Crystal & Space group & Case & Theory & Remark & Result \\
\hline
ZnIn8 & No. 139 & - & PET-OMAD-S (machine-learned potential) & - & lowest optical-branch frequency at the BZ center (negative for an imaginary mode) 27.07 cm-1 \\
TlCdInBr6(11-20) slab & No. 149 & 7.0 Å film & PBEsol & - & ionization energy 7.0 eV \\
Sn3Ge3Si & No. 44 & neutral silicon interstitial, 28-atom cell, from the pure elements & N12 & doubtful: it includes the strain energy of another functional's geometry & formation energy 1.8 eV \\
BeZnGe2As4 & No. 82 & - & LDA & - & harmonic average of the effective mass of holes over crystal directions 0.115 m0 \\
MnIr3(1 1 1) slab & No. 221 & 4.4 Å film & PBEsol & - & work function φ 5.2 eV \\
Cs2FeF6(11-20) slab & No. 164 & 9.1 Å film & r2SCAN & - & surface energy σ 0.2 J/m² \\
In3GaAsSb3 & No. 160 & silicon dopant on an indium site (next to 3 As and 1 Sb), 1 in 12 & r2SCAN+SOC & - & substitution energy 1.7 eV \\
WIrCo2(0 0 1) slab & No. 63 & 8.3 Å film & r2SCAN+rVV10 & - & density of states within about 0.2 eV of the Fermi energy 0.781 states/eV per atom; spin polarisation in the vicinity of the Fermi level -24.08 %; maximum local spin moment 1.377 Bohr magnetons \\
Zr3CoAl3Sn2 & P-62m & (10-10) surface, 12.1 Å film & r2SCAN & - & net magnetization 0.1 μ_B/atom \\
Pb4SnSe4Te(0 1 0) slab & No. 8 & 6.5 Å film & PBEsol & - & ionization energy 4.5 eV \\
Na2Li2HfO4(0 0 1) slab & No. 12 & 6.1 Å film & r2SCAN & - & ionization energy 4.4 eV \\
FrRb2Br3(10-10) slab & No. 164 & 12.8 Å film & SG4 & - & ionization energy 4.7 eV \\
TaIr5 & No. 65 & - & PBEsol & - & density of states within about 0.2 eV of the Fermi energy 0.596 states/eV per atom \\
SiO2 & No. 182 & iridium dopant on a silicon site, 1 in 12 & vdW-DF-cx & - & net spin magnetization integrated over the cell 1 Bohr magnetons; maximum local spin moment 0.597 Bohr magnetons \\
Fe3Co3Pt & No. 107 & - & PBEsol & - & density of states within about 0.4 eV of the Fermi energy 0.917 states/eV per atom; spin polarisation in the vicinity of the Fermi level -50.41 %; maximum local spin moment 2.761 Bohr magnetons \\
Ca2Zn3 & No. 71 & - & r2SCAN & - & lattice parameter along the a axis 4.438 Å; lattice parameter b 5.332 Å; c 9.471 Å \\